DFT results

cubic Y2O3, Zn_Y, Y site with 6 O ligands, mean bond length 2.28 Å, net spin moment 1 μB when the charge is 0 and 0 μB when it is -1
functional: r²SCAN
remark: the same atoms are lower as another defect; the host also self-traps holes; such energies were too low in their lab check
E_abs for hole photoemission to the valence band from q = 0 (vertical): 1.34 eV

baddeleyite-type HfO2, Si_Hf–Sc_Hf, charge -2, spin 1/2, about C1 symmetry, nucleus: O with 1 Si at 1.68 Å and 2 Hf at 2.11 to 2.19 Å, 1.68 Å from the atom with the most spin
functional: r2SCAN on HSE06 geometries
remark: in a test radical the isotropic part was over 25% off the all-electron value
isotropic ¹⁷O HFCC: -66.9 MHz
¹⁷O dipolar hyperfine coupling T (A∥ = a_iso + 2T): -8.31 MHz

amorphous InGaZnO_x (In/Ga/Zn molar ratio 1/3/2), O atom (of a hydroxyl; neighbours Zn at 2.05 Å (which has 4 O), Zn at 2.15 Å (4 O), In at 2.30 Å (5 O); H at 0.970 Å; 0.97 Å from the defect) at interstitial H (charge -1; as a hydroxyl; nearest metals Zn at 2.6 Å, Zn at 2.7 Å, Ga at 2.7 Å, In at 2.8 Å and Ga at 2.9 Å)
functional: HSE06 ΔSCF on r2SCAN geometries
remark: a learned potential made the glass; metals trap two of the electrons, and in HSE06 such forms are almost never as stable as charge +1; without the cell's charged background, about 0.2 eV higher per unit of positive charge
XPS chemical shift ΔEb of the O 1s level relative to its mean in the defect-free film: 0.41 eV

hydroxylated m-ZrO2(001) at a bridging OH coverage of 7.5 nm⁻², N atom (in C6H18N3Zr; bonded to 2 C and Zr, and to Zr of the surface) of the adsorbed product of the step O-H* + Zr(NMe2)4 → O-Zr(NMe2)3* + HNMe2, adsorbed at an areal density of 0.93/nm²
functional: PBEsol ΔSCF on r2SCAN+rVV10 geometries
remark: its lab check passed, but had no case like this; the product may have lower forms
EB(N 1s) (adsorbate-free surface E_vac = 0, calibrated to one experimental line): 402.95 eV

monoclinic (P21/c) ZrO2 with uncompensated vacancies on 1.56% of the O sites, clamped to the polar phase's (001) plane at -2% biaxial strain, in its own lowest orientation, Zr32O63 cell
functional: PBEsol
remark: not checked against measurements
relative energy (polar Pca2_1 film = 0): -36.4 meV per formula unit

the reaction CH3CH(CH3)OH* → CH3CH(CH3)O* + H* on Ir(111) precovered with 2.9 PF3 per nm², 1.03 nm² cell
functional: r2SCAN+rVV10//rev-vdW-DF2
remark: the same calculation in rev-vdW-DF2 missed its lab check on clean surfaces' barriers; any barrier to entering the layer is left out
transition-state energy relative to the gas-phase reactant: -0.34 eV

clean Cu(111) surface, O atom (bonded to C and Si; one of 3 alike) of intact adsorbed Si(OEt)4, adsorbed at an areal density of 0.67/nm²
functional: r2SCAN on r2SCAN+rVV10 geometries
Bader atomic charge q(O) in the electronic ground state: -1.39 e
q_Bader(O) with the core hole (hole charge included): -0.82 e
increase in the adsorbate's Bader electron population with the core hole (an overestimate of the charge transfer): 0.30
peak-to-peak variation of the initial-state oxygen 1s shift among like atoms: 0.15 eV

a regular Ge-O bond near the interface of Al2O3 on Ge(001), 0.1 Å into the amorphous Al2O3 from interface 1, the upper (001) face of Ge against Al2O3, total charge 0, reaction: Ge-O + H2 → Ge-H + H-O
functional: r2SCAN+rVV10 + transition-state theory with a kT/h prefactor
remark: one path at one site in one model; not checked against measurements
log10 of the ZPE-corrected forward rate constant in s⁻¹ at 125 °C: 3.0
log10 of the ZPE-corrected forward rate constant in s⁻¹ at 400 °C: 7.3
log10 of the ZPE-corrected reverse rate constant in s⁻¹ at 125 °C: 7.0
log10 of the ZPE-corrected reverse rate constant in s⁻¹ at 400 °C: 9.7

clean Al(111) surface, surface Al atom (bonded to 6 Al, and to Cl of the adsorbate; 0.3 Å above the adsorbate-free surface's top heavy atom) beside the adsorbed product of the step BCl3 → BCl2* + Cl*, adsorbed at an areal density of 0.91/nm²
functional: r2SCAN+rVV10
remark: the product may have lower forms
shortest Al–Al bond: 2.82 Å
upper end of the Al–Al bond-length range: 2.88 Å
surface–adsorbate Al–Cl bond length: 2.19 Å

alpha-quartz SiO2 [P3221], Ga on Si's site next to P on Si's site, charge +1, spin 1/2, about C1 symmetry, nucleus: Si with 4 O at 1.60 to 1.64 Å, 3.87 Å from the atom with the most spin
functional: PBEsol on HSE06 geometries
remark: HSE06, which gave the structure, may spread the hole too far; the isotropic part lacks core polarization
isotropic hyperfine interaction with the ²⁹Si nucleus: 5.40 MHz
anisotropic ²⁹Si hyperfine constant b (A∥ = a + 2b): -0.42 MHz

first intermediate in the aqueous cleavage of the Si-N bond of Si(OH)2F-NHSiH3 (a cluster model of silicon nitride) by F⁻ with NH4⁺, 3 further explicit waters, etchant at 1 mol/L, its parts already together, associative path; at this point: adduct
functional: B3LYP-D4/C-PCM
d(Si–N) for the bond to the leaving group: 1.750 Å

Ge(111), with one H on each top Ge atom, etch step (*Ge)3Ge(OH) + H2O(g) → (*Ge)2Ge(OH)2 + *GeH (H2O breaking the Ge-Ge back bond), 1.25 nm² cell
functional: HSE06-D3(BJ)//r2SCAN+rVV10 with a ωB97M-V cluster correction
remark: r2SCAN+rVV10 missed its lab check on barriers
activation energy Ea with respect to the adsorbed reactant state: 2.26 eV
ETS (relative to separated reactants): 1.92 eV
reverse activation barrier: 1.26 eV